Computed values

* SiMe3(NHSiMe3) adsorbed on fluorinated rutile TiO2(110), with 5.2 terminal F and 5.2 bridging F per nm², undissociated, 0.87 molecules/nm²: r2SCAN+rVV10 (remark: the gap nearly closes, so it's sensitive to the cell and method; the surface is metastable, as it has a lower form; at best metastable, as a reacted form is lower in r2SCAN+rVV10) shortest non-bonded adsorbate H to surface Ti distance 3.36 Å, largest Δd(Si-N) on adsorption 0.020 Å